Simulation summary

Compound & Symmetry & observed & Method & Result \\
\hline
strontium fluoride & No. 189 & SrF2 (fluorite, Fm-3m): electronic permittivity 2.07 & DFT (r2SCAN) & ε$_{inf}$ 2.32; min ω$_{opt}$(Γ) 64 1/cm; highest optical phonon frequency for q → 0 including the nonanalytic term 415 1/cm; mean polar phonon frequency 149 1/cm \\
BeBrN$_{3}$ & No. 14 & - & DFT (r2SCAN) & ε$_{inf}$ 2.97; min ω$_{opt}$(Γ) 16 1/cm; highest optical phonon frequency for q → 0 including the nonanalytic term 2429 1/cm; total width of the hyperbolic bands 423 1/cm; lowest polar phonon frequency 191 1/cm \\
t-zirconia & - & electronic permittivity 4.9 (tetragonal, orientation average) & DFT (r2SCAN) & ε$_{inf}$ 5.07; min ω$_{opt}$(Γ) 102 1/cm; highest optical phonon frequency for q → 0 including the nonanalytic term 745 1/cm; mean polar phonon frequency 112 1/cm \\
potassium germanium bromide & No. 161 & - & DFT (r2SCAN) & ε$_{inf}$ 4.21 \\